| Crystal | Space group | Case | Theory | Result |
|---|---|---|---|---|
| ruthenium (Ru) | P6_3/mmc | cleavage through a sheet of S on Ru sites in the (0001) plane, 3.95 S per nm² or 1 per 4 primitive cells of the plane, neutral cell, cut between atomic planes 2.13 Å apart | DFT (r2SCAN) | normal traction T_n at rigid opening δ = 0.25 Å 25.1 GPa; normal traction T_n at rigid opening δ = 0.45 Å 29.4 GPa; normal traction T_n at rigid opening δ = 0.49 Å 29.5 GPa; normal traction T_n at rigid opening δ = 0.65 Å 28.6 GPa; normal traction T_n at rigid opening δ = 0.9 Å 24.9 GPa; normal traction T_n at rigid opening δ = 1.4 Å 15.8 GPa |
| tantalum carbide (TaC) | Fm-3m | cleavage on the (111) plane, cut between atomic planes 1.29 Å apart, with C outermost on one side and Ta on the other | DFT (r2SCAN) | normal traction T_n at rigid opening δ = 0.15 Å 31.7 GPa; normal traction T_n at rigid opening δ = 0.3 Å 52.7 GPa; normal traction T_n at rigid opening δ = 0.45 Å 64.7 GPa; normal traction T_n at rigid opening δ = 0.6 Å 69.9 GPa; normal traction T_n at rigid opening δ = 0.67 Å 70.4 GPa; normal traction T_n at rigid opening δ = 0.8 Å 68.8 GPa |
| Co | P63/mmc | cleavage through a sheet of In on Co sites in the (0001) plane, 4.78 In per nm² or 1 per 4 primitive cells of the plane, neutral cell, cut between atomic planes 1.98 Å apart | DFT (PBEsol) | normal traction T_n at rigid opening δ = 0.25 Å 24.4 GPa; normal traction T_n at rigid opening δ = 0.45 Å 30.1 GPa; normal traction T_n at rigid opening δ = 0.53 Å 30.4 GPa; normal traction T_n at rigid opening δ = 0.65 Å 29.6 GPa; normal traction T_n at rigid opening δ = 0.9 Å 24.8 GPa; normal traction T_n at rigid opening δ = 1.4 Å 14.3 GPa |